Simulation summary

| crystal | space group | system | method | calculated bandgap energy [eV] | measured |
|---|---|---|---|---|---|
| tetragonal Ni2LaSi2 | I4/mmm | - | r2SCAN | 0.0 | - |
| FeTeS | Pmn21 | - | HSE06 | 1.4 | - |
| monoclinic SnTi2WS8 | C2/m | +2% strain applied along the [001] axis | GFN1-xTB (tight binding) | 0.0 | - |
| trigonal Al2GaInN4 | P3m1 | - | B3LYP | 2.6 | - |
| monoclinic zinc tungstate (ZnWO4) | C2/c | - | rVV10 | 3.1 | - |
| CuAu-ordered AlGaN2 | - | - | HSE06@PBE | 3.9 | - |
| trigonal Si3CGe2 | P3m1 | (10-10) plane strained biaxially by -0.5% | GFN1-xTB (tight binding) | 0.0 | - |
| hexagonal Pd2SeTe | P-6m2 | - | PBEsol | 0.0 | - |
| InAlN2 | P3m1 | on the lattice of InGaN2 | HSE06+D3(BJ) | 1.6 | Al0.5In0.5N (alloy, wurtzite, P63mc): optical gap 2.56 eV (film, sputtered on sapphire, degenerate n-type 10^20-10^21 cm-3, Burstein-Moss shifted) |
| trigonal Ga2InScO6 | P3m1 | - | r2SCAN0 | 4.8 | - |
| trigonal Ga3InP4 | P3m1 | - | HSE06 | 1.6 | - |
| orthorhombic AlInSbAs | Pmm2 | fixed InGaSbAs cell | r2SCAN | 0.4 | - |